First-principles data

DFT (r2SCAN) run on InPd₂La₂ (space group No. 127), (100) face, film thickness 7.8 Å finished: γ_surf = 1.2 J m⁻²
SOGGA run on Ba₂N (space group No. 166), (101̄1) face, film thickness 13.4 Å finished: γ_surf = 0.3 J m⁻²